{"compound": "ordered Hf2NiSb0.5As0.5", "space_group": "Pm, No. 6", "method": "r2SCAN", "interband ε2 (0.5 eV)": 54, "interband ε2 (0.75 eV)": 48, "interband ε2 (1 eV)": 31, "interband ε2 (1.25 eV)": 21, "interband ε2 (1.5 eV)": 16, "interband ε2 (2 eV)": 14}
{"compound": "Fe6ZnGe6", "space_group": "P6/mmm", "method": "r2SCAN", "interband ε2 (0.5 eV)": 70, "interband ε2 (0.75 eV)": 53, "interband ε2 (1 eV)": 40, "interband ε2 (1.25 eV)": 38, "interband ε2 (1.5 eV)": 38, "interband ε2 (2 eV)": 24}
{"compound": "CoNi3", "space_group": "Pmm2, No. 25", "method": "r2SCAN", "interband ε2 (3 eV)": 12, "interband ε2 (5 eV)": 3.9}
{"compound": "MgPtZn", "space_group": "P-6m2, No. 187", "method": "r2SCAN", "interband ε2 (3 eV)": 9.3, "interband ε2 (5 eV)": 5.7}
{"compound": "YAu2Zn2Ga", "space_group": "P-3m1, No. 164", "method": "r2SCAN", "interband ε2 (0.5 eV)": 77, "interband ε2 (0.75 eV)": 84, "interband ε2 (1 eV)": 59, "interband ε2 (1.25 eV)": 34, "interband ε2 (1.5 eV)": 22, "interband ε2 (2 eV)": 21}
{"compound": "ScNbW4", "space_group": "F-43m, No. 216", "method": "r2SCAN", "interband ε2 (0.5 eV)": 12, "interband ε2 (0.75 eV)": 19, "interband ε2 (1 eV)": 33, "interband ε2 (1.25 eV)": 35, "interband ε2 (1.5 eV)": 34, "interband ε2 (2 eV)": 33}
{"compound": "NdCuAl3", "space_group": "I4mm", "method": "r2SCAN", "interband ε2 (3 eV)": 16, "interband ε2 (5 eV)": 7.4}
{"compound": "BaPd6Sb4", "space_group": "P-6m2, No. 187", "method": "r2SCAN", "interband ε2 (3 eV)": 9.4, "interband ε2 (5 eV)": 7.1}
{"compound": "Y5AlSe4", "space_group": "I4/m, No. 87", "method": "r2SCAN", "interband ε2 (0.5 eV)": 33, "interband ε2 (0.75 eV)": 12, "interband ε2 (1 eV)": 9.6, "interband ε2 (1.25 eV)": 11, "interband ε2 (1.5 eV)": 11, "interband ε2 (2 eV)": 8.2}
{"compound": "TaNiZn", "space_group": "Pmma, No. 51", "method": "r2SCAN", "interband ε2 (3 eV)": 21, "interband ε2 (5 eV)": 12}
{"compound": "PtCu2Au6", "space_group": "C2/m, No. 12", "method": "r2SCAN", "interband ε2 (3 eV)": 8.9, "interband ε2 (5 eV)": 5.2}
{"compound": "ScMgInSn", "space_group": "Pmmm", "method": "r2SCAN", "interband ε2 (0.5 eV)": 41, "interband ε2 (0.75 eV)": 25, "interband ε2 (1 eV)": 24, "interband ε2 (1.25 eV)": 24, "interband ε2 (1.5 eV)": 36, "interband ε2 (2 eV)": 23}